DFT results

[r²SCAN] Eu₂H₃Br(112̄0) surface (P3̄m1), slab thickness = 7.9 Å: ionization energy = 1.94 eV
[r²SCAN] hexagonal titanium diboride, substitutional oxygen impurity at the boron site, 1/16 substitution: lattice parameter along the a axis = 3.041 Å, c = 3.237 Å, average nearest-neighbor distance at the 3-coordinate dopant site = 1.784 Å, volume change per atom = 1.841 %
[MVS] RuRhAl₂(110) surface (Fm3̄m), slab thickness = 8.4 Å: electronic DOS in a window of about ±0.2 eV centered on the Fermi energy = 0.480 states/eV per atom
[HSE] WNi₂, slab model of the (110) surface, slab thickness ca. 11 Å, Miller indices {111} in the underlying cubic lattice, Fe substitution at the outermost Ni positions: electronic DOS in a window of about ±0.2 eV centered on the Fermi energy = 0.453 states/eV per atom, spin polarisation of the electronic states near the Fermi level = -13.39 %, maximum local spin moment = 2.971 μB
[r²SCAN] La₂ScZn(110) surface (P4mm), slab thickness = 7.5 Å: average distance from each atom to its closest neighbor = 3.025 Å, slab thickness d between the centres of the outermost atoms = 5.209 Å, shortest interatomic distance = 2.731 Å
[HSE] RuCo₃(101̄0) surface (P3̄m1), slab thickness = 4.4 Å (remark: doubtful: it includes the strain energy of another functional's geometry): surface energy σ = 2.04 J/m2
[r²SCAN] ordered Ba₀.₅Ca₁.₅PdO₃ (C2): average bond length from Ba to its 7 closest atoms = 2.666 Å, average bond length from Ca to its 7 closest atoms = 2.550 Å
[GGA-PBEsol] CoAl (cobalt aluminide) (P2₁3), (001) slab, slab thickness = 6.8 Å: electronic DOS in a window of about ±0.2 eV centered on the Fermi energy = 0.927 states/eV per atom, spin polarisation of the electronic states near the Fermi level = -60.52 %, maximum local spin moment = 0.969 μB
[N12] Hf4C3 (R-3m), (10-11) surface, 8.5 Å film (remark: doubtful: it includes the strain energy of another functional's geometry): surface energy σ = 3.38 J/m2
[r2SCANh] Ga3Al2B10P15 (P1), far pair (remark: doubtful: it includes the strain energy of another functional's geometry): binding energy E_b of the defect pair (negative for attraction) = -0.051 eV
[r2SCAN+D3(BJ)+SOC] MoPt₅Cu₄(101) surface (P4/mmm), slab thickness = 10.9 Å: electronic DOS in a window of about ±0.2 eV centered on the Fermi energy = 0.718 states/eV per atom
[GGA-PBEsol] PbCdSn₂Te₃Se (Pmmm) (remark: doubtful: the cell and its end members may not have kept one structure): mixing enthalpy with respect to Pmmm PbCdSn₂Se₄ and Pmmm PbCdSn₂Te₄ = 13.25 meV/atom